Simulation summary

## WTi₃O₈ (space group C2/m)
DFT (r2SCAN) results
density of states N(E) averaged over approximately EF ± 0.4 eV: 0.380 states/eV per atom
spin polarisation in the vicinity of the Fermi level: 57.83 %
highest spin moment of any atom: 0.900 μB

## CsMoF₃ (space group Pm-3m)
DFT-PBEsol results
remark: doubtful
density of states N(E) averaged over approximately EF ± 0.4 eV: 0.886 states/eV per atom

## Co₄Cu₃Al₇ (space group P3m1)
DFT-PBE results
density of states N(E) averaged over approximately EF ± 0.4 eV: 0.633 states/eV per atom
spin polarisation in the vicinity of the Fermi level: -30.77 %
highest spin moment of any atom: 1.182 μB

## Ta₃Si₄C₅Ge₂ (space group Cm)
DFT (r2SCAN) results
density of states N(E) averaged over approximately EF ± 0.4 eV: 0.268 states/eV per atom

## TaWMo₂Se₈ (space group Cm), +2.25% strain along [001], no Poisson relaxation
r2SCAN+rVV10 results
remark: doubtful
density of states N(E) averaged over approximately EF ± 0.4 eV: 0.250 states/eV per atom

## MoRe₃S₄Te₄ (space group R3m), +3% equibiaxial strain in (0001), other strain components zero
DFT-PBE results
density of states N(E) averaged over approximately EF ± 0.4 eV: 0.277 states/eV per atom
elastic strain energy: 18.59 meV atom⁻¹
mean biaxial stress (tension positive): 4.193 GPa

## WHf₂SnS₈ (space group C2/m)
DFT-PBEsol results
density of states N(E) averaged over approximately EF ± 0.4 eV: 0.327 states/eV per atom

## Ti2NbVO8 (space group Immm), -0.8% biaxial strain in the (010) plane
DFT-PBE results
density of states N(E) averaged over approximately EF ± 0.4 eV: 0.333 states/eV per atom
spin polarisation in the vicinity of the Fermi level: 78.04 %
highest spin moment of any atom: 1.681 μB

## ordered W₀.₁₂₅Mo₀.₈₇₅N (space group P-6m2), +1.6% (0001) biaxial strain
DFT-PBE results
density of states N(E) averaged over approximately EF ± 0.4 eV: 0.425 states/eV per atom
elastic strain energy: 10.33 meV atom⁻¹
mean biaxial stress (tension positive): 10.41 GPa

## SnPb4Si (space group P3m1), at 3 GPa
DFT-PBE results
density of states N(E) averaged over approximately EF ± 0.4 eV: 0.273 states/eV per atom

## LaTe₂ (space group P4/nmm)
PBE+D3(BJ) results
density of states N(E) averaged over approximately EF ± 0.4 eV: 0.207 states/eV per atom

## Al3B3N5As (space group Amm2)
DFT (LDA) results
density of states N(E) averaged over approximately EF ± 0.4 eV: 0.125 states/eV per atom